First-principles data

Task: estimate the r²SCAN result for SrNbWO6 (Amm2) (remark: the magnetic order is undecided).
Answer: maximum local moment m_max 0.19 Bohr magnetons, μ_0M_s 0.04 T, magnitude of the spin polarization at the Fermi level 38 % and energy of the lowest non-ferromagnetic order relative to the ferromagnetic state 0.0 meV per magnetic atom

Q: What does r2SCAN+rVV10 give for MnSc2HfSe6 (P-31m)?
A: The maximum local moment m_max is 4.34 Bohr magnetons, the μ_0M_s is 0.00 T and the energy of the lowest non-ferromagnetic order relative to the ferromagnetic state is -19 meV per magnetic atom.

Task: estimate the r²SCAN result for NbVCr2Al2 (P-3m1) (remark: the magnetic order is undecided).
Answer: maximum local moment m_max 3.10 Bohr magnetons, μ_0M_s 0.13 T, magnitude of the spin polarization at the Fermi level 85 % and energy of the lowest non-ferromagnetic order relative to the ferromagnetic state -106.7 meV per magnetic atom

Task: estimate the r2SCAN+U result for Zn2Ti2O5 (Pm).
Answer: maximum local moment m_max 0.23 Bohr magnetons, μ_0M_s 0.01 T, magnitude of the spin polarization at the Fermi level 23 % and energy of the lowest non-ferromagnetic order relative to the ferromagnetic state 32 meV per magnetic atom

Task: estimate the r2SCAN+U result for Cr3O4 (I41/amd) (remark: the magnetic order is undecided).
Answer: maximum local moment m_max 3.02 Bohr magnetons and μ_0M_s 0.00 T

Task: estimate the r2SCAN+U result for double perovskite La2CoIrO6.
Answer: maximum local moment m_max 2.60 Bohr magnetons, μ_0M_s 0.37 T and energy of the lowest non-ferromagnetic order relative to the ferromagnetic state 6 meV per magnetic atom

Q: What does r2SCAN+U give for YNiBO4 (P21/m)?
A: The maximum local moment m_max is 1.66 Bohr magnetons, the μ_0M_s is 0.00 T and the energy of the lowest non-ferromagnetic order relative to the ferromagnetic state is -3 meV per magnetic atom.

Task: estimate the r²SCAN result for Co3Cu5 (R-3m).
Answer: maximum local moment m_max 1.95 Bohr magnetons, μ_0M_s 0.24 T, magnitude of the spin polarization at the Fermi level 11 % and energy of the lowest non-ferromagnetic order relative to the ferromagnetic state -15 meV per magnetic atom

Q: What does r²SCAN give for Pd2VO6 (P42/mnm)?
A: The maximum local moment m_max is 0.57 Bohr magnetons, the μ_0M_s is 0.00 T and the energy of the lowest non-ferromagnetic order relative to the ferromagnetic state is -22 meV per magnetic atom.

Task: estimate the r2SCAN+U result for CuTiO2 (Pmm2).
Answer: maximum local moment m_max 0.51 Bohr magnetons, μ_0M_s 0.00 T, magnitude of the spin polarization at the Fermi level 0.00 % and energy of the lowest non-ferromagnetic order relative to the ferromagnetic state -68 meV per magnetic atom

Task: estimate the r²SCAN result for Mo2CoNiPt3 (Cm).
Answer: maximum local moment m_max 2.10 Bohr magnetons and magnitude of the spin polarization at the Fermi level 13 %

Task: estimate the r2SCAN+rVV10 result for RuSF2 (P21/c) (remark: the magnetic order is undecided).
Answer: maximum local moment m_max 0.63 Bohr magnetons, μ_0M_s 0.03 T, magnitude of the spin polarization at the Fermi level 46 % and energy of the lowest non-ferromagnetic order relative to the ferromagnetic state -1 meV per magnetic atom